When AlNi$_{2}$Ti (P4/mmm, #123) is calculated with BEEF-vdW, the lowest q = 0 optical phonon frequency ν$_{opt}$ (minus sign if imaginary) is 146.7 cm-1.

When CaCs$_{2}$ClI$_{3}$ (Immm, #71) is calculated with GGA-PBEsol, the lowest q = 0 optical phonon frequency ν$_{opt}$ (minus sign if imaginary) is 14.88 cm-1.

We ran HSE06 hybrid DFT on PtCoGeSi$_{3}$ (R3m, #160) and found that its lowest q = 0 optical phonon frequency ν$_{opt}$ (minus sign if imaginary) is 79.66 cm-1.

When PtBaSi$_{3}$ (I4mm, #107) (biaxially strained by -1.5% in the (001) plane) is calculated with r2SCAN meta-GGA, the lowest q = 0 optical phonon frequency ν$_{opt}$ (minus sign if imaginary) is 120.2 cm-1.

When Ge$_{2}$N$_{2}$O (Imm2, #44) (+2% equibiaxial strain in (100), other strain components zero) is calculated with GGA-PBEsol, the lowest q = 0 optical phonon frequency ν$_{opt}$ (minus sign if imaginary) is 170.3 cm-1, the ⟨ε$_{∞}$⟩ is 4.132 and the n$_{∞}$ (orientational average) is 2.033. When Ge2N2O (phase not stated) is measured, the refractive index is 1.8 (film, GeO2 layer nitrided by long ammonia anneal).

When Pb$_{3}$ZnO$_{4}$ (Amm2, #38) is calculated with GGA-PBEsol, the lowest q = 0 optical phonon frequency ν$_{opt}$ (minus sign if imaginary) is -125.6 cm-1, the onset of the high-absorption region (α ≥ 10/μm) is 1.873 eV, the reflectivity at 589 nm is 29.15 %, the optical constant n at 589 nm is 3.154, the optical extinction coefficient at a wavelength of 589 nm is 0.743 and the optical constant n at 193 nm is 1.809.

When BaNi2Ge (P63/mmc) is calculated with SevenNet-l3i5 (machine-learned potential), the lowest q = 0 optical phonon frequency ν$_{opt}$ (minus sign if imaginary) is 35.48 cm-1.

When ordered In$_{0.75}$Al$_{0.25}$P$_{0.5}$Sb$_{0.5}$ (Cm, #8) is calculated with PET-MAD-S 1.6+D3(BJ) (machine-learned potential), the lowest q = 0 optical phonon frequency ν$_{opt}$ (minus sign if imaginary) is 37.96 cm-1.

When Ga$_{3}$Au$_{4}$P$_{3}$ (P3m1, #156) is calculated with PET-OMAD-S (machine-learned potential), the lowest q = 0 optical phonon frequency ν$_{opt}$ (minus sign if imaginary) is -33.65 cm-1.

We ran SevenNet-0 (machine-learned potential) on SnZrMg$_{2}$N$_{4}$ (P2/m, #10) and found that its lowest q = 0 optical phonon frequency ν$_{opt}$ (minus sign if imaginary) is 109.0 cm-1.

When RhFeReGe (F$\bar{4}$3m, #216) is calculated with r2SCAN meta-GGA (remark: doubtful), the lowest q = 0 optical phonon frequency ν$_{opt}$ (minus sign if imaginary) is 134.9 cm-1.

We ran MACE-MPA-0 (machine-learned potential) on NiRuPt$_{2}$Si$_{4}$ (Pm, #6) and found that its lowest q = 0 optical phonon frequency ν$_{opt}$ (minus sign if imaginary) is 79.66 cm-1.

We ran rVV10 on C$_{32}$H$_{30}$O$_{8}$S$_{2}$ (P$\bar{1}$, #2) (at 2 GPa) and found that its lowest q = 0 optical phonon frequency ν$_{opt}$ (minus sign if imaginary) is 45.12 cm-1.

We ran GGA-PBEsol on Cd$_{3}$V (Pm$\bar{3}$m, #221) and found that its lowest q = 0 optical phonon frequency ν$_{opt}$ (minus sign if imaginary) is 96.90 cm-1.

When Kr (P6$_{3}$/mmc, #194) (uniaxial [1$\bar{1}$00] strain of +2%) is calculated with SevenNet-0+D3(BJ) (machine-learned potential), the lowest q = 0 optical phonon frequency ν$_{opt}$ (minus sign if imaginary) is 28.42 cm-1.

When SrPbHgO2Cl2 (Cm) is calculated with MACE-MPA-0 (machine-learned potential), the lowest q = 0 optical phonon frequency ν$_{opt}$ (minus sign if imaginary) is 50.92 cm-1.